DFT results

DFT (PBEsol) run on monoclinic LiVS2 (lithium vanadium disulfide) (C2/m) finished: formation energy = -1.1 eV/atom
revTPSS run on trigonal PbRuPAs (P3m1) (remark: doubtful: it includes the strain energy of another functional's geometry) finished: formation energy = 0.2 eV/atom
PET-OMAD-S (machine-learned potential) run on trigonal MgHgZnTe3 (P3m1) finished: formation energy = -0.4 eV/atom
SevenNet-l3i5 (machine-learned potential) run on Ta2WN3 (R32) finished: formation energy = -0.8 eV/atom
PBE+D3(BJ) run on Zn2SSe (P-4m2) finished: formation energy = -0.8 eV/atom
DFT (PBEsol) run on monoclinic WNbAl6 (C2/m) finished: formation energy = -0.3 eV/atom
rSCAN run on wurtzite BeO (P63mc) (remark: doubtful: it includes the strain energy of another functional's geometry) finished: formation energy = -3.0 eV/atom [measured: formation enthalpy -145.4 kcal/mol (α, 298 K)]
DFT (PBE) run on MoTeSe, 2D sheet finished: formation energy = -0.4 eV/atom
DFT (PBE) run on orthorhombic ordered PtGe0.5Si0.5 (Pmc21) (remark: doubtful: it includes the strain energy of another functional's geometry) finished: formation energy = -0.5 eV/atom
r2SCAN meta-GGA run on LaAgOS (I-4m2) (remark: doubtful: it includes the strain energy of another functional's geometry) finished: formation energy = -1.7 eV/atom
DFT (PBE) run on tetragonal TaWC2 (P4/mmm) finished: formation energy = -0.2 eV/atom
DFT (PBE) run on tetragonal GaAlWO6 (P-421m) finished: formation energy = -2.2 eV/atom
DFT (PBE) run on rhombohedral Y2Ni3AsCl (R3m) finished: formation energy = -0.6 eV/atom
PBE+D3 run on 2H-SiC (P63mc) (remark: doubtful: it includes the strain energy of another functional's geometry) finished: formation energy = -0.3 eV/atom [measured: SiC (phase not stated): formation enthalpy -65.3 kJ/mol, or -0.338 eV/atom (298 K)]
r2SCAN meta-GGA run on monoclinic YScAl2N4 (P2/m) (remark: doubtful: it includes the strain energy of another functional's geometry) finished: formation energy = -1.6 eV/atom
vdW-DF-C09 run on InGa4AsSb4 (R3m) (remark: doubtful: it includes the strain energy of another functional's geometry) finished: formation energy = -0.1 eV/atom
DFT (PBE) run on Sc2PbZrO6 (P4/mmm) finished: formation energy = -2.5 eV/atom
SCAN run on tetragonal Pb2TiSnO6 (P4mm) (remark: doubtful: it includes the strain energy of another functional's geometry) finished: formation energy = -2.1 eV/atom
DFT (PBE) run on rhombohedral Zr5C2N3 (R-3m) finished: formation energy = -1.5 eV/atom
PW91 run on rhombohedral Pb2SnCd2Te5 (R3m) finished: formation energy = -0.3 eV/atom
MACE-MPA-0 (machine-learned potential) run on rhombohedral Ag3Au3GaSb (R3m) finished: formation energy = 0.0 eV/atom
rev-vdW-DF2 run on trigonal Ge2Sc2Se5 (P-3m1) finished: formation energy = -1.0 eV/atom
SevenNet-0 (machine-learned potential) run on trigonal PtZnSn2 (P-3m1) finished: formation energy = -0.4 eV/atom
PBEsol+D4 run on rhombohedral Au2BiCl (R3m) (remark: doubtful: it relaxed to a cell whose proportions differ from the given one's by over 8%) finished: formation energy = 0.2 eV/atom